Task: estimate the PBEsol ΔSCF on r2SCAN+rVV10 geometries result for a surface Al atom (bonded to 3 N, and to N of the adsorbate; 1.7 Å below the adsorbate-free surface's top heavy atom) beside intact adsorbed pyridine on AlN(0001) with a 3:4 ratio of adsorbed F to top-layer Al (coverage 1.00 per nm²) (remark: its lab check passed, but had no case like this; the slab has an unscreened polarization field; the slab's own field lowers the top's lines by roughly 0.55 eV against the substrate's; its calibration, in a metal, may not carry over; a bond of the surface opens).
Answer: binding energy Eb of the aluminum 2p3/2 level with respect to the vacuum level of the surface without adsorbates (calibrated to one measured line) 79.89 eV